r2SCAN+rVV10 with HSE06 band edges gives a WSe2/MoxW1−xSe2 (x = 0.25) heterobilayer (remark: this method failed a lab check: barrier for holes) a valence band discontinuity ΔEv (positive if higher in Mo0.25W0.75Se2) of -0.0898 eV.
r2SCAN+rVV10 with HSE06 band edges gives a SnS/PdS2 heterobilayer a conduction band discontinuity ΔEc (positive if higher in SnS) of 0.901 eV.
r2SCAN+rVV10 predicts that a Ti2AlC(0001) (P6_3/mmc)/Cr(111) (Im-3m) stack has a closest atomic contact across the interface of 2.48 angstrom.
r2SCAN+rVV10 predicts that a Co(100) (Fm-3m)/MgSc2S4(100) (Fd-3m) stack (remark: this method failed a lab check: work of separation) has a work of separation (WoS) of 1.41 J/m^2.
r2SCAN+rVV10 with HSE06 band edges gives P4/nmm SnO(001) on Fm-3m SrSe(100) a valence band discontinuity ΔEv (positive if higher in SnO) of 0.835 eV and a conduction band discontinuity ΔEc (positive if higher in SnO) of -1.86 eV.
r2SCAN+rVV10 with HSE06 band edges gives CdS(11-20) (P6_3mc) with a TaSb2(001) (C2/m) overlayer, fit 2 (remark: this method failed a lab check: a barrier's change between two metals on one substrate) an n-SBH of 0.169 eV and a p-SBH of 2.02 eV.
r2SCAN+rVV10 predicts that a CuGaTe2(110) (I-42d)/ZnTe(110) (F-43m) stack has a work of separation (WoS) of 0.902 J/m^2, a closest atomic contact across the interface of 2.55 angstrom and a dipole potential step across the interface of 0.0417 eV.
r2SCAN+rVV10 with HSE06 band edges predicts that Cu2O(110) (Pn-3m) deposited on Sr3SiO(100) (Pnma) has a valence band discontinuity ΔEv (positive if higher in Cu2O) of -1.75 eV and a conduction band discontinuity ΔEc (positive if higher in Cu2O) of -0.477 eV.
r2SCAN+rVV10 with HSE06 band edges predicts that AlP(110) (F-43m) with a ThTe(110) (Pm-3m) overlayer (remark: this method failed a lab check: a barrier's change between two metals on one substrate) has an n-SBH of 0.131 eV and a p-SBH of 2.13 eV.
r2SCAN+rVV10 predicts that a RbLaS2(10-14) (R-3m)/PbSe(100) (Fm-3m) stack has a work of separation (WoS) of 0.783 J/m^2, a closest atomic contact across the interface of 2.87 angstrom and a dipole potential step across the interface of -1.12 eV.
r2SCAN+rVV10 predicts that Ni(001) in contact with Ca-terminated CaZrO3(010) has an interface spacing of 2.20 angstrom.
r2SCAN+rVV10 predicts that a Ta2O5(100) (C2/c)/Ga2O3(01-12) (R-3c) stack has a work of separation (WoS) of 2.84 J/m^2, a closest atomic contact across the interface of 1.92 angstrom and a dipole potential step across the interface of 1.00 eV.
r2SCAN predicts that HfZr5C5 in C2/m has a net spin moment of 0.00 μB per atom.
r2SCAN+rVV10 with HSE06 band edges gives Al5C3N(0001) (P6_3/mmc) with a La(0001) (P6_3/mmc) overlayer (remark: this method failed a lab check: a barrier's change between two metals on one substrate) an n-SBH of 0.287 eV and a p-SBH of 2.01 eV.
r2SCAN+rVV10 gives Cmcm Y3Ge4(001) on Cmc21 Ge2ON2(110), fit 2 a closest atomic contact across the interface of 2.17 angstrom and a dipole potential step across the interface of -1.90 eV.
r2SCAN+rVV10 gives a CaCd2P2(0001) (P-3m1)/MgO2H2(0001) (P-3m1) stack a work of separation (WoS) of 0.496 J/m^2, a closest atomic contact across the interface of 2.39 angstrom and a dipole potential step across the interface of 1.94 eV.
an estimate of the branch point (r2SCAN) gives MgB2O4 in C2/c a branch-point energy relative to the valence band maximum of 4.34 eV.
r2SCAN predicts that the (1 1 2) surface plane of CaCu6Ge2 in P4/mmm has an E_surf of 1.23 J/m^2.
r2SCAN+rVV10 gives P63mc CdSe(0001)A on P63/mmc MoS2(0001), fit 2 a work of separation (WoS) of 0.190 J/m^2, a closest atomic contact across the interface of 3.12 angstrom and a dipole potential step across the interface of -0.259 eV.
r2SCAN gives the (1 0 3) surface plane of TcCoGa in I4mm an E_surf of 1.82 J/m^2.
r2SCAN+rVV10 with HSE06 band edges gives Ag(001) on TiO2-ended BaTiO3(001) (cubic perovskite structure) an n-SBH of 0.0139 eV.
r2SCAN+rVV10 with HSE06 band edges gives a CH/GeSe heterobilayer a conduction band discontinuity ΔEc (positive if higher in CH) of 2.03 eV.
r2SCAN+rVV10 predicts that a MoTe2/PtSeTe heterobilayer has an areal binding energy of 15.6 meV Å⁻², an interlayer separation of 3.87 angstrom and an interlayer dipole step of -0.0617 eV.
HSE06 + spin-orbit coupling predicts that Si0.4375Ge0.5625/Si0.4375Ge0.4375Sn0.125 on Si0.4375Ge0.5625(001) has a conduction band discontinuity ΔEc (positive if higher in Si0.4375Ge0.4375Sn0.125) of -0.0241 eV, a valence band discontinuity ΔEv (positive if higher in Si0.4375Ge0.5625) of -0.309 eV, a calculated Eg(Si0.4375Ge0.5625) of 0.958 eV and a calculated Eg(Si0.4375Ge0.4375Sn0.125) of 0.625 eV.
r2SCAN predicts that Mn2FeAl3 in P4/mmm has a bulk modulus K of 119 GPa.
r2SCAN+rVV10 predicts that a TaAs2(100) (C2/m)/InAs(110) (F-43m) stack (remark: this method failed a lab check: work of separation) has a work of separation (WoS) of 1.11 J/m^2.
dielectric-dependent PBE0 predicts that a-Sc0.8Al0.2O1.5 deposited on GaN (remark: a learned potential made the glass) has a calculated dielectric film band gap (Eg) of 6.04 eV.
r2SCAN+rVV10 predicts that a BN(100) (F-43m)/HfO2(010) (Pbca) stack has a work of separation (WoS) of 4.90 J/m^2, a closest atomic contact across the interface of 1.55 angstrom and a dipole potential step across the interface of 4.66 eV.
r2SCAN+rVV10 with HSE06 band edges gives KAuO2(010) (Pmmm) deposited on Ge(110) (Fd-3m) a valence band discontinuity ΔEv (positive if higher in KAuO2) of -0.792 eV and a conduction band discontinuity ΔEc (positive if higher in KAuO2) of 1.44 eV.
r2SCAN+rVV10 predicts that a BaO(100) (Fm-3m)/CaO(100) (Fm-3m) stack has a work of separation (WoS) of 0.419 J/m^2, a closest atomic contact across the interface of 2.43 angstrom and a dipole potential step across the interface of -0.247 eV.
r2SCAN+rVV10 predicts that an YSb(100) (Fm-3m)/Bi2Se3O10(110) (C2/c) stack (remark: this method failed a lab check: work of separation) has a work of separation (WoS) of 0.877 J/m^2.
r2SCAN+rVV10 gives a V(100) (Im-3m)/Ba2SnO4(001) (I4/mmm) stack a closest atomic contact across the interface of 1.99 angstrom and a dipole potential step across the interface of 3.43 eV.